Task: estimate the r2SCAN, against HSE06's band edges result for Cl in an interstitial position (Clᵢ) in TiZn₂O₄ (space group Imma, orthorhombic).
Answer: donor energy level below the bottom of the conduction band 1.45 eV, acceptor level above the VBM 1.71 eV and energy separation between the deepest defect level and the nearest band edge 1.45 eV

Task: estimate the r2SCAN+rVV10 result for Sb2OF8 (space group P2/c).
Answer: heat of formation -2.26 eV per atom